DFT results

1. interstitial H in amorphous In-Ga oxide (In:Ga = 1:5), mean over sites: HSE06 (relaxed in HSE06) + transition-state theory with r2SCAN prefactors (remark: a learned potential made the glass; not checked against measurements; in r2SCAN it would probably ionise first at some sites) log10 rate constant (s⁻¹) at 100 °C for M–H → M′–H transfer over the lowest barrier, q = -1 2.4, log10 rate constant (s⁻¹) at 250 °C for M–H → M′–H transfer over the lowest barrier, q = -1 5.5, log10 rate constant (s⁻¹) at 400 °C for M–H → M′–H transfer over the lowest barrier, q = -1 7.2
2. Al2O3/SiO2/Si(001), Si dangling bond (backed by three Si) (charge -1; 0.3 Å into the Si from the Si/SiO2 interface at the channel's lower face; nearest its centre are Si at 0.0 Å, Si at 2.4 Å and Si at 2.4 Å) in a stack: PBEsol on HSE06 geometries (remark: atoms' shifts narrowly missed their lab check; one small model of the interface) defect-induced initial-state Si 2p core-level shift for one atom 0.0 Å from the defect center -0.92 eV, initial-state contribution to the defect-induced Si 2p binding-energy shift ΔE_B, averaged over 2 atoms 2.4 Å from the defect center (algebraically lower of 2 distinct shifts at that distance) -0.46 eV, defect-induced initial-state Si 2p binding-energy shift for one atom 2.4 Å from the defect center (higher-valued of 2 site types at that distance) -0.41 eV, defect-induced initial-state O 1s core-level shift for one atom 3.3 Å from the defect center -0.42 eV, defect-induced initial-state O 1s core-level shift for one atom 3.4 Å from the defect center -0.19 eV, defect-induced initial-state Si 2p core-level shift for one atom 3.7 Å from the defect center -0.39 eV
3. Y2BiO2 [I4/mmm], r2SCAN structure: r²SCAN G/A (ballistic) across (001) 0.0142 ×10¹⁵ S/m², G/A (ballistic) across (100) 0.318 ×10¹⁵ S/m², G/A (ballistic) across (110) 0.399 ×10¹⁵ S/m², G/A (ballistic) across (101) 0.306 ×10¹⁵ S/m², G/A (ballistic) across (111) 0.391 ×10¹⁵ S/m²
4. the reaction Al(CH2CHCH2)Cl2* → Al(CH2CHCH2)Cl* + Cl* on Al/Rh-terminated RhAl(110): rev-vdW-DF2 (remark: this method puts whole depositions too far uphill) Δ_rE for separately adsorbed species -0.07 eV
5. monoclinic HfO2 [P21/c], Os on the Hf site (Os_Hf), spin magnetic moments of 2 and 3 μB in charge states +2 and +1, respectively: HSE06 (+/2+) double donor level above the valence band 1.35 eV, (+/2+) double donor level below the conduction band 4.37 eV
6. zinc blende Ga0.75Sc0.25N with O on 12.5% of the anion sites and compensating vacancies on 4.17% of the cation sites, fully relaxed Ga34Sc12N42O6 supercell, one special quasi-random structure: r²SCAN (remark: not checked against measurements) cell length a 4.590 angstrom
7. bare (100)-oriented TiN surface, ordered monolayer of the carboxylic acid C3H6O2 (R-COOH → RCOO* + ½ H2, R = ethyl), 3.74 molecules/nm², 1 per cell: optB88-vdW on rev-vdW-DF2 geometries (remark: this kind of calculation missed its lab check; such changes were mostly too negative; noisy by about 0.05 eV) work function shift ΔΦ on coating 0.12 eV
8. CoSi2 [Fm-3m], P on the Co site (P_Co): LAK + defect scattering theory (remark: not checked against measurements) specific residual resistivity (dilute limit) 10.2 μΩ cm per at.%
9. fcc iridium (111) surface with 12.7 oxygen atoms per square nanometer, deposited at random sites and annealed, configurational average (2 samples), supercell area A = 102 Å²: r²SCAN (remark: not checked against measurements; some of the deposited atoms didn't stay) share of surface-reflected electrons that conserve k∥ 0.16, interband reflection probability of electrons 0.49
10. HCO on Co/Si-terminated CoSi(100) in the presence of preadsorbed silicon (13.7 × 10¹⁴ atoms/cm²), simulation cell of 1.17 nm² in the surface plane: optB88-vdW//rev-vdW-DF2 (remark: the same calculation in rev-vdW-DF2 missed its lab check on clean surfaces; the surface itself rearranges) formation energy w.r.t. CH4(g) + H2O(g) + H2(g) 0.68 eV
11. CpH adsorbed on Si-terminated IrSi(011) (axes b < a < c): detailed balance with unit sticking on optB88-vdW//rev-vdW-DF2 (remark: the same calculation in rev-vdW-DF2 missed its lab check on binding energies) log10 of the rate constant for desorption in s⁻¹ at 200 °C 0.9, log10 of the rate constant for desorption in s⁻¹ at 300 °C 4.0, log10 of the rate constant for desorption in s⁻¹ at 400 °C 6.1
12. coherently strained Ni on Pd(100), θ = 3 ML: r2SCAN+rVV10 (remark: the program warned about an electronic state; the slab's magnetism may be an artefact) electron work function 4.65 eV, minimum interatomic distance between the first monolayer and substrate Pd 2.57 angstrom, q_Bader per atom (first layer) 0.15 e, magnitude of the topmost atomic layer's Hirshfeld magnetic moment per atom (spin only) 0.84 μB, d-band center of the top layer relative to the Fermi level -1.50 eV
13. bare W(110), reaction MoO2Cl2 → MoO2Cl* + Cl* at a full inhibitor layer of bis(dimethylamino)dimethylsilane (bound by SiMe2(NMe2)2 → SiC4H12N* + C2H6N*; 1.3 per nm²), less one molecule per cell,, 1.48 nm² cell, gas at 10 Pa: transition-state theory on r2SCAN+rVV10 (remark: not checked against measurements; an upper limit; with estimated vibrations) log10 of the net rate per site in s⁻¹ at 250 °C, for this reaction in the absence of competing ones 4.2, log10 of the net rate per site in s⁻¹ at 400 °C, for this reaction in the absence of competing ones 4.2, log10 of the net rate per site in s⁻¹ at 550 °C, for this reaction in the absence of competing ones 4.1
14. gas-phase reaction HfCp2Cl2 + Si(O)(OSiH3)2 → Hf(OSiCl(OSiH3)2)Cp2Cl, second reactant: a molecular model of a silanone, which is an Si=O; surface modeled: silica: ωB97X-D3(BJ) entropy of reaction at 298 K and 1 bar -198.4 J/(mol K), zero-point energy correction to the reaction enthalpy 5.9 kJ mol⁻¹
15. gas-phase dissociation OsCp2 → OsCp + Cp: ωB97M-V//ωB97X-D3(BJ) (remark: not checked against measurements; a structure keeps a stray imaginary mode) bond dissociation energy at 0 K 6.80 eV
16. gaseous BCl2BCl: ωB97M-V//ωB97X-D3(BJ) (remark: not checked against measurements; a ground state's spin is unsure) adiabatic EA 1.49 eV
17. a-In-Zn-O (cation ratio In:Zn = 1:1), O atom (bonded to 4 Zn; to 1 In and 3 Zn without the defect; 2.19 Å from the defect) at interstitial H (charge -1; as a hydroxyl; nearest metals In at 2.6 Å, Zn at 2.6 Å, In at 2.6 Å, Zn at 2.7 Å and In at 2.9 Å): HSE06 on r2SCAN geometries (remark: such values missed their lab check; a learned potential made the glass; it may ionize in a larger cell; metals trap two of the electrons, and in HSE06 such forms are almost never as stable as charge +1) ¹⁷O quadrupolar coupling constant C_Q -1.14 MHz
18. wurtzite-structure GaN containing 12.5 at.% beryllium and 12.5 at.% hafnium relative to total cations, fully relaxed Ga36Be6Hf6N48 supercell, one special quasi-random structure: r²SCAN (remark: not checked against measurements) static dielectric tensor component ε_11 = ε_22 at constant strain (3 ∥ c) 10.63, ε_33^S (static) 13.57
19. reaction Si2H6* → 2 SiH3* on Si-terminated C54-TiSi2(111) precovered with 3.7 N(CH3)2 per nm², simulation cell of 1.36 nm² in the surface plane: optB88-vdW//rev-vdW-DF2 (remark: the same calculation in rev-vdW-DF2 missed its lab check on clean surfaces' barriers; the layer rearranges into a higher form than its reference, and a lower one may exist) activation barrier for the back reaction starting from separately adsorbed products 0.83 eV, transition-state level on the energy profile, with the gas-phase reactant as zero 0.46 eV
20. Ni5Al3 [Cmmm], Al self-interstitial (Al_i), (Al-Ni)_Ni split interstitial, axis close to ⟨100⟩, lattice parameter a smaller than b: r2SCAN + dilute-defect thermodynamics (remark: not checked against measurements) effective defect formation energy E_f,eff from the local Arrhenius slope of concentration at 300 °C, stoichiometric compound 4.55 eV, apparent activation energy of defect formation at 300 °C for a 0.2 at.% Al excess 4.28 eV, apparent activation energy of defect formation at 300 °C for a 0.2 at.% Ni excess 4.82 eV
21. SiC [F-43m], He interstitial at the (111) intrinsic stacking fault, q = 0, with respect to the lowest-energy site in the bulk: HSE06 on r2SCAN geometries (VASP) (remark: not checked against measurements) defect site energy at a distance of 1.4 Å from the central plane of the fault in the anion-face direction (coordination: 3 Si, 3 C) -0.569 eV
22. zinc blende Si0.5Ge0.5, C interstitial defect (C_i), an ordered alloy, charge -1, spin 1/2, about Cs symmetry, nucleus: Si with 1 C at 1.78 Å and 3 Ge at 2.37 to 2.49 Å, 3.07 Å from the atom with the most spin: HSE06 (remark: the isotropic part lacks core polarization) isotropic part of the ²⁹Si hyperfine tensor -70.7 MHz, anisotropic ²⁹Si hyperfine constant b (A∥ = a + 2b) -1.28 MHz
23. the gas-phase reaction SiH3(OH) → SiH2 + H2O: transition-state theory on PBE0-D3(BJ) (remark: not checked against measurements) log10(k∞/s⁻¹) at 200 °C -21.6, log10(k∞/s⁻¹) at 300 °C -15.5, log10(k∞/s⁻¹) at 400 °C -11.1
24. fluorinated α-Al2O3(0001), θ(F) = 15.3 nm⁻², ligand transfer F* + BCl3 → Cl* + BFCl2, which hands Cl to a top Al atom (originally bonded to 3 O and 3 F; already with 2 Cl in place of as many F), lateral cell area of 1.37 nm²: RPBE//r2SCAN+rVV10 (remark: r2SCAN+rVV10 missed its lab check on barriers; a lower path may exist; a surface atom is also pulled from its site; this method's largest rise lies between other states) E(TS) − E(adsorbed state) 0.41 eV, ΔE_TS (relative to the separated reactants) 0.61 eV, transition-state energy relative to the adsorbed products 0.57 eV, overall activation energy with desorption included, taken as the largest climb from any state to a later one 1.60 eV